DFT results

bare Pt(111) versus amorphous SiO2 with 4.1 OH per nm², initial uptake of RuO4 with no inhibitor, precursor at 10 Pa
functional: transition-state theory on rev-vdW-DF2//r²SCAN+rVV10 (no better than guessing on published processes)
remark: this method missed its lab check on sticking probabilities; first steps on ideal surfaces, not a film's selectivity; one patch of a glass that a learned potential made; the limits are for a further step that takes 1 s or no time; the slab has a lower form; this approach missed its lab check on selectivity; uptake on Pt(111) may be too high
lower limit of the common logarithm of the Pt(111)-to-SiO$_{2}$ uptake-rate ratio at 150 °C: 12.2
lower limit of the common logarithm of the Pt(111)-to-SiO$_{2}$ uptake-rate ratio at 250 °C: 8.8
lower limit of the common logarithm of the Pt(111)-to-SiO$_{2}$ uptake-rate ratio at 350 °C: 5.4
upper limit of log10(R_Pt(111)/R_SiO$_{2}$) for uptake at 150 °C: 24.7
upper limit of log10(R_Pt(111)/R_SiO$_{2}$) for uptake at 250 °C: 23.1
upper limit of log10(R_Pt(111)/R_SiO$_{2}$) for uptake at 350 °C: 21.9